Compound  Symmetry  System  Method  Remark  Energy of formation [eV]
monoclinic Mo4 S5 Se3  Pm, No. 6  neutral Se-on-S antisite defect (Se_S) (site 1 of 5), 24-atom supercell, referenced to the pure elements  vdW-DF-cx  doubtful: it includes the strain energy of another functional's geometry  0.6
TiSi  Cmmm  neutral N interstitial, 32-atom cell, Si-rich  DFT (PBEsol)  -  -0.4
trigonal Nb2 S1 Se7 W2  P3m1, No. 156  neutral W-on-Nb antisite defect (W_Nb) (site 1 of 2), 48-atom supercell, referenced to the pure elements  PET-MAD-S 1.6 (machine-learned potential)  doubtful: it includes the strain energy of another functional's geometry  0.9
monoclinic Cd2 Hg3 S3 Te3 Zn1  Cm, No. 8  neutral Te-on-Hg antisite defect (Te_Hg) (site 1 of 2), 36-atom supercell, referenced to the pure elements  r²SCAN+D4  doubtful: it includes the strain energy of another functional's geometry  1.8
rhombohedral Ge3 Si1  R3̄m, No. 166  neutral Si-on-Ge antisite defect (Si_Ge) (site 1 of 3), 72-atom cell, Si-rich growth conditions  SevenNet-0 (machine-learned potential)  -  0.0
tetragonal copper indium selenide  P4̄m2, No. 115  neutral Se interstitial (Seᵢ), 32-atom supercell, referenced to the pure elements  DFT (PBE)  doubtful: it includes the strain energy of another functional's geometry  2.3
trigonal Bi3 Sb3 Se2 Te4  P3m1, No. 156  neutral Sb interstitial (Sbᵢ), 36-atom supercell, referenced to the pure elements  PBE+D3(BJ)  doubtful  2.2
orthorhombic Mn1 Pd2  Pnma, No. 62  neutral Pd vacancy (V_Pd) (site 2 of 2), 24-atom cell, Mn-rich growth conditions  DFT (PBEsol)  -  1.5
trigonal S2 Se3 Te1 Zn6  P3m1, No. 156  neutral Zn vacancy (V_Zn) (site 5 of 6), 36-atom supercell, referenced to the pure elements  PBE+D3  doubtful: it includes the strain energy of another functional's geometry  1.4
tetragonal Al6 Ta1 Ti1  P4/mmm, No. 123  neutral Ti vacancy (V_Ti), 32-atom supercell, referenced to the pure elements  TPSS  doubtful: it includes the strain energy of another functional's geometry  2.9
anti-rutile dititanium nitride  -  neutral N interstitial (Nᵢ), 24-atom cell, Ti-rich growth conditions  DFT (LDA)  doubtful: it includes the strain energy of another functional's geometry  2.6
monoclinic Al1 Li1 O8 W2  P2, No. 3  neutral Al interstitial (Alᵢ), 24-atom supercell, referenced to the pure elements  DFT (PBEsol)  doubtful: it includes the strain energy of another functional's geometry  -1.2
monoclinic Ge4 Si3 Sn1  Pm, No. 6  neutral Ge vacancy (V_Ge) (next to 3 Ge and 1 Si), 32-atom supercell, referenced to the pure elements  DFT (r2SCAN)  doubtful: it includes the strain energy of another functional's geometry  1.4
tetragonal Cd1 Pd5 Se1  P4/mmm, No. 123  neutral Se-on-Cd antisite defect (Se_Cd), 28-atom supercell, referenced to the pure elements  DFT (r2SCAN)  doubtful: it includes the strain energy of another functional's geometry  1.8
TiVO4  Cmmm  neutral O vacancy (next to 1 Ti and 2 V), 24-atom cell, from the pure elements  AM05  doubtful: it includes the strain energy of another functional's geometry  3.5
TiSnS3Se  P3m1  neutral Sn interstitial, 24-atom cell, from the pure elements  PET-OMat-S+D3(BJ) (machine-learned potential)  -  0.3